Calculated properties

transition-state theory on r²SCAN+rVV10 predicts that the reaction [C5H4N]* + Mo(PhEt)2 → [C5H4N]Mo(PhEt)* + PhEt (Mo(PhEt)2 = bis(ethylbenzene)molybdenum) at a full inhibitor layer of pyridine (bound by pyridine → C5H4N* + ½ H2; 4.7 per nm²) on clean W(110) (1.48 nm² periodic slab, gas held at 10 Pa) (remark: not checked against measurements; a structure isn't fully relaxed; from a constrained structure, not a true saddle; the final products' energy is unknown; with estimated vibrations) has a log10 of the net turnover frequency in s⁻¹ at 150 °C, neglecting competing reactions of -51.9, a log10 of the net turnover frequency in s⁻¹ at 250 °C, neglecting competing reactions of -42.6 and a log10 of the net turnover frequency in s⁻¹ at 350 °C, neglecting competing reactions of -36.2.
transition-state theory on rev-vdW-DF2//r²SCAN+rVV10 gives the reaction Mo(CO)6 → Mo(CO)5* + CO at a full inhibitor layer of CF3COOH (bound by CF3COOH + OH* → C2O2F3* + H2O; 3.4 per nm²) on a-SiO$_{2}$ (4.1 OH/nm²) (1.45 nm² periodic slab, gas held at 10 Pa) (remark: not checked against measurements; an unconfirmed saddle; one patch of a glass that a learned potential made; the slab has a lower form; with estimated vibrations) a log10 of the net turnover frequency in s⁻¹ at 150 °C, neglecting competing reactions of -17.6, a log10 of the net turnover frequency in s⁻¹ at 250 °C, neglecting competing reactions of -14.3 and a log10 of the net turnover frequency in s⁻¹ at 350 °C, neglecting competing reactions of -12.1.
transition-state theory on r²SCAN+rVV10 predicts that the reaction [C4H9S]* + Si2Cl6 → Cl* + [C4H9S]Si(SiCl3)Cl2 at a full inhibitor layer of butanethiol (bound by BuSH → C4H9S* + ½ H2; 6.1 per nm²), less one molecule per cell, on bare Cu(111) (1.48 nm² cell, gas at 10 Pa) (remark: not checked against measurements; with estimated vibrations) has a log10 of the net turnover frequency in s⁻¹ at 250 °C, neglecting competing reactions of -15.6, a log10 of the net turnover frequency in s⁻¹ at 400 °C, neglecting competing reactions of -12.1 and a log10 of the net turnover frequency in s⁻¹ at 550 °C, neglecting competing reactions of -9.9.
transition-state theory on r²SCAN+rVV10 gives the reaction Ru(tmm)(CO)3 → Ru(tmm)(CO)2* + CO (Ru(tmm)(CO)3 = tricarbonyl(trimethylenemethane)ruthenium) at a full inhibitor layer of hexafluoroacetylacetone (enol) (bound by Hhfac + NH2* → C5HO2F6* + NH3; 1.7 per nm²) on amorphous Si3N4 with 4.3 NH2 and 4.3 NH per nm² (1.16 nm² cell, gas at 10 Pa) (remark: not checked against measurements; an unconfirmed saddle; its edge-sharing tetrahedra may be unusually reactive; one patch of a glass that a learned potential made; the slab has a lower form; with estimated vibrations) a log10 of the net turnover frequency in s⁻¹ at 150 °C, neglecting competing reactions of -24.1, a log10 of the net turnover frequency in s⁻¹ at 250 °C, neglecting competing reactions of -19.5 and a log10 of the net turnover frequency in s⁻¹ at 350 °C, neglecting competing reactions of -16.4.
transition-state theory on ωB97M-V//r²SCAN+rVV10 gives the reaction O-H* + Hf(MeCp)2Me(OMe) → O-Hf(MeCp)2(OMe)* + CH4 (Hf(MeCp)2Me(OMe) = methoxo(methyl)bis(methylcyclopentadienyl)hafnium) at a full inhibitor layer of bis(dimethylamino)dimethylsilane (bound by SiMe2(NMe2)2 + H* → SiC4H12N* + C2H7N; 1.7 per nm²), less one molecule per cell, on amorphous HfO2 with 6.7 OH per nm² (1.19 nm² cell, gas at 10 Pa) (remark: not checked against measurements; a spectator ligand has slipped on or left its metal; one patch of a glass that a learned potential made; with estimated vibrations) a log10 of the net turnover frequency in s⁻¹ at 150 °C, neglecting competing reactions of -11.7, a log10 of the net turnover frequency in s⁻¹ at 250 °C, neglecting competing reactions of -8.4 and a log10 of the net turnover frequency in s⁻¹ at 350 °C, neglecting competing reactions of -7.8.
transition-state theory on optB88-vdW//r²SCAN+rVV10 predicts that the reaction [C4H9O3P]H* + MoO2Cl2 → [C4H9O3P]MoO2Cl* + HCl at a full inhibitor layer of butylphosphonic acid (bound by BuPO3H2 + OH* → PC4H10O3* + H2O; 5.4 per nm²), less one molecule per cell, on amorphous Al2O3 with 7.2 OH per nm² (1.11 nm² cell, gas at 10 Pa) (remark: not checked against measurements; no saddle was found; one patch of a glass that a learned potential made; the products lie above the transition state; the reference layer relaxed to a lower form; the slab has a lower form; with estimated vibrations) has a log10 of the net turnover frequency in s⁻¹ at 250 °C, neglecting competing reactions of 3.4, a log10 of the net turnover frequency in s⁻¹ at 400 °C, neglecting competing reactions of 2.4 and a log10 of the net turnover frequency in s⁻¹ at 550 °C, neglecting competing reactions of 1.9.
transition-state theory on rev-vdW-DF2//r²SCAN+rVV10 gives the reaction Ru(tmm)(CO)3 → Ru(tmm)(CO)3* (between the inhibitors; Ru(tmm)(CO)3 = tricarbonyl(trimethylenemethane)ruthenium) at a full inhibitor layer of bis(dimethylamino)dimethylsilane (bound by SiMe2(NMe2)2 → SiC6H17N2* + ½ H2; 2.0 per nm²) on bare Mo(110) (1.54 nm² cell, gas at 10 Pa) (remark: not checked against measurements; from a constrained structure, not a true saddle; the inhibitors move aside, over an unknown barrier; the top may be a constrained point on the way into the layer; with estimated vibrations) a log10 of the net turnover frequency in s⁻¹ at 150 °C, neglecting competing reactions of 0.4, a log10 of the net turnover frequency in s⁻¹ at 250 °C, neglecting competing reactions of -0.2 and a log10 of the net turnover frequency in s⁻¹ at 350 °C, neglecting competing reactions of -0.6.
transition-state theory on r²SCAN+rVV10 gives the reaction [C5H9O2]* + MoCl5 → Cl* + [C5H9O2]MoCl4* at a full inhibitor layer of pivalic acid (bound by tBuCOOH → C5H9O2* + ½ H2; 3.9 per nm²), less one molecule per cell, on clean TiN (100) facet (1.78 nm² periodic slab, gas held at 10 Pa) (remark: not checked against measurements; each molecule is taken to wait as the bound ion; from a constrained structure, not a true saddle; the adsorbed precursor is ionized, so this holds only at about one per cell; the final products' energy is unknown; with estimated vibrations) a log10 of the net turnover frequency in s⁻¹ at 250 °C, neglecting competing reactions of -12.7, a log10 of the net turnover frequency in s⁻¹ at 400 °C, neglecting competing reactions of -8.2 and a log10 of the net turnover frequency in s⁻¹ at 550 °C, neglecting competing reactions of -7.0.